Calculated properties

| formula | symmetry | functional | magnetic moment per atom [Bohr magnetons per atom] |
|---|---|---|---|
| SrHg2 | Imma | r2SCAN | 0.00 |
| Cr2IrB2 | P4/mbm | PBEsol | 0.00 |
| ordered In0.5Ga0.25Al0.25P | I-42m | r2SCAN | 0.00 |
| LiScMo2O8 | P-3m1 | r2SCAN | 0.00 |
| Cs2NaInF6 double perovskite | - | HSE06 | 0.00 |
| gamma-MoC | P-6m2 | r2SCAN | 0.00 |
| Cs2AgLuI6 | Fm-3m | r²SCAN+rVV10 | 0.00 |
| GaBF4 | I-42m | r²SCAN+rVV10 | 0.00 |
| ordered SbOI0.5Br0.5 | Cm | r²SCAN+rVV10 | 0.00 |
| Li2WO4 | P212121 | r2SCAN | 0.00 |
| RbBiTi2O6 | P4/mmm | r²SCAN+rVV10 | 0.00 |
| CaNiZnGe2 | I-4m2 | r2SCAN | 0.00 |